Simulation summary

Within r²SCAN+rVV10, Cs2SiAsP (space group P-1, #2) is found to have a largest longitudinal-mode acousto-optic figure of merit of 87.4 10⁻¹⁵ s³/kg and a maximum Brillouin figure of merit n⁷p²/(ρv) of 1024.2 10⁻⁹ m² s/kg.

RbGaSn2O6 (space group C2/m, #12) was studied in DFT (r2SCAN), where its largest longitudinal-mode acousto-optic figure of merit equals 1.25 10⁻¹⁵ s³/kg and its maximum Brillouin figure of merit n⁷p²/(ρv) equals 38.4 10⁻⁹ m² s/kg.

DyBi2O4Br (space group P4/mmm, #123) was studied in PBEsol+D3, where its largest longitudinal-mode acousto-optic figure of merit equals 26.7 10⁻¹⁵ s³/kg.

Within DFT-PBEsol, RbF2 (space group I4/mmm, #139) is found to have a largest longitudinal-mode acousto-optic figure of merit of 317.32 10⁻¹⁵ s³/kg, a maximum Brillouin figure of merit n⁷p²/(ρv) of 321.2 10⁻⁹ m² s/kg, a pressure coefficient of the mean refractive index of 40.39 10⁻³ per GPa and a stress-optical constant C_max of 78.7 per TPa.